Calculated properties

compound, space group, functional, density [g cm⁻³], energy relative to the most stable decomposition products [meV/atom], E_coh [eV per atom]
GeTa2O6, Pnma, r²SCAN, 7.19, 80, 6.72
ordered Mg0.8Zn0.2Se, R3m, r²SCAN, 3.63, 13, 3.43